HSE06 run on β-NiC2O4, (001)-oriented surface, O termination above O and C, from the bulk band edges finished: conduction band minimum below the vacuum level = 3.80 eV
HSE06 run on CaN [C2/m], (001)-oriented surface, Ca termination above N, from the bulk band edges finished: conduction band minimum below the vacuum level = 0.75 eV
r2SCAN run on MoEuO4F [P2_1/c], (010)-oriented surface, O termination above O, from the bulk band edges finished: conduction band minimum below the vacuum level = 8.10 eV
HSE06 run on Na2O2 [P-62m], (11-20)-oriented surface, Na termination above 2 Na and 6 O, from the bulk band edges finished: conduction band minimum below the vacuum level = -1.04 eV
HSE06 run on CdAg2SiTe2Se2 [Fmm2], (101)-oriented surface, Se termination above CdSi, from the bulk band edges finished: conduction band minimum below the vacuum level = 5.40 eV
r2SCAN run on ZnGd2O4 [C2/m], (311)-oriented surface, half a plane of Gd2ZnO termination above half a plane of O, half a plane of O, half a plane of Gd2ZnO and Gd2ZnO, from the bulk band edges finished: conduction band minimum below the vacuum level = 1.80 eV
r2SCAN run on Al2(SeO3)3 [P63/m], (11-22) surface, ending in O (out of SeO) over 2 O (out of 3 O), SeO, 2 Al (out of Al2SeO), SeO (out of Al2SeO), O (out of 3 O), Se (out of SeO) and 3 O, from the bulk band edges finished: conduction band minimum below the vacuum level = 1.91 eV
HSE06 run on Ce2NCl3 [Ibam], (110)-oriented surface, half a plane of Cl termination above Cl, from the bulk band edges finished: conduction band minimum below the vacuum level = 2.18 eV
HSE06 run on SnSrBa2Se4 [P2/m], (111)-oriented surface, SnSrBa2Se4 termination above SnSrBa2Se4, from the bulk band edges finished: conduction band minimum below the vacuum level = 1.93 eV
r2SCAN run on VCu3SeS3 [R3m], (0001)-oriented surface, 3 Cu termination above SeS3, from the bulk band edges finished: conduction band minimum below the vacuum level = 4.77 eV
r²SCAN+U run on BiMnO5As [P-1], (001)-oriented surface, O termination above As, from the bulk band edges finished: conduction band minimum below the vacuum level = 4.01 eV
HSE06 run on half-Heusler ErAuSn [F-43m], (311) surface, ending in half a plane of Au over Er, from the bulk band edges (remark: 4f levels left out) finished: conduction band minimum below the vacuum level = 2.91 eV
r²SCAN+rVV10 run on Gd2(C3H2O6)3·6H2O [R32], (0001)-oriented surface, 3 H termination above 3 H and 3 O, from the bulk band edges finished: conduction band minimum below the vacuum level = 2.19 eV
HSE06 run on CdTlBr3 [Pnma], (001)-oriented surface, Br termination above Tl, from the bulk band edges finished: conduction band minimum below the vacuum level = 2.99 eV
HSE06 run on Ni4Hf3Sb4 [I-42m], (101)-oriented surface, Ni termination above HfSb and Ni, from the bulk band edges finished: conduction band minimum below the vacuum level = 3.66 eV
HSE06 run on K4Ru2OCl10 [I4/mmm], (101) surface, ending in half a plane of K over 2 Cl, from the bulk band edges finished: conduction band minimum below the vacuum level = 4.85 eV
r²SCAN+rVV10 run on CdHgS2 [Pna2_1], (110)-oriented surface, HgS termination above CdS, from the bulk band edges finished: conduction band minimum below the vacuum level = 5.22 eV
HSE06 run on Sr2CaSnTe4 [P2/m], (001) surface, ending in half a plane of SrSn over 2 Te, from the bulk band edges finished: conduction band minimum below the vacuum level = 1.26 eV
HSE06 run on PN2H [P2_12_12_1], (100)-oriented surface, H (out of NH) termination above N, N (out of NH) and P, from the bulk band edges finished: conduction band minimum below the vacuum level = -0.81 eV
r2SCAN run on AlTa2O6 [P42/mnm], (001) surface, ending in half a plane of AlO2 over TaO2, from the bulk band edges finished: conduction band minimum below the vacuum level = 2.94 eV
r2SCAN run on Au2BaGeS4 [C222_1], (001)-oriented surface, half a plane of Ba termination above S, from the bulk band edges finished: conduction band minimum below the vacuum level = 2.59 eV
HSE06 run on CuCoP2O8 [P2_1/m], (001)-oriented surface, O termination above P, from the bulk band edges (remark: The electron affinity lies outside the usual range, so it may be wrong) finished: conduction band minimum below the vacuum level = 8.16 eV
r²SCAN+U run on FeMnBaF7 [P2_1/c], (011)-oriented surface, F termination above F, half a plane of F and BaFeF, from the bulk band edges finished: conduction band minimum below the vacuum level = 4.46 eV
r2SCAN run on In8Ba8O19 [Cm], (110)-oriented surface, Ba termination above O and InO, from the bulk band edges finished: conduction band minimum below the vacuum level = 1.76 eV
HSE06 run on GeO2 [Pna2_1], (010)-oriented surface, O termination above Ge, O and O, from the bulk band edges finished: conduction band minimum below the vacuum level = 5.05 eV
HSE06 run on Ca2Al(SO4)2ClF2·4H2O [I4/m], (101) surface, ending in half a plane of Cl over H, from the bulk band edges finished: conduction band minimum below the vacuum level = 1.17 eV
HSE06 run on TiSrO3 [P2_1/m], (001)-oriented surface, O termination above Sr, from the bulk band edges finished: conduction band minimum below the vacuum level = 1.04 eV; vs observed: TiSrO3 (Pm-3m): electron affinity = 3.9 eV
r²SCAN+U run on VSrO3 [P2_1/m], (010)-oriented surface, VSrO3 termination above VSrO3, from the bulk band edges finished: conduction band minimum below the vacuum level = 2.58 eV
r²SCAN+rVV10 run on Ba6As2PN [P2_1/c], (011)-oriented surface, half a plane of Ba termination above BaAs, from the bulk band edges finished: conduction band minimum below the vacuum level = 1.53 eV
HSE06 run on PbK2O2 [P-1], (01-1)-oriented surface, 2 K termination above K2PbO3, from the bulk band edges finished: conduction band minimum below the vacuum level = 1.18 eV
HSE06 run on TlErS2 [R-3m], (10-14) surface, ending in S over TlEr, from the bulk band edges (remark: 4f levels left out) finished: conduction band minimum below the vacuum level = 2.56 eV
HSE06 run on NiSrO3 [P6_3mc], (11-20)-oriented surface, O termination above SrNiO, from the bulk band edges finished: conduction band minimum below the vacuum level = 4.28 eV